| Formula | Symmetry | Theory | net magnetization [μB per atom] |
|---|---|---|---|
| Zn3Te2Se | #9 | r2SCAN+rVV10 | 0.0 |
| MnCoGe4 | #87 | DFT-r2SCAN | 0.2 |
| Hf8N5 | #115 | DFT-r2SCAN | 0.0 |
| CaZn2As2 | P-3m1 | DFT-r2SCAN | 0.0 |
| KSn2 | #164 | DFT-r2SCAN | 0.0 |
| Fe8Al3 | #166 | DFT-r2SCAN | 1.8 |
| TiV3C4 | #139 | DFT-r2SCAN | 0.0 |
| Nb3SeS3 | #11 | r2SCAN+rVV10 | 0.0 |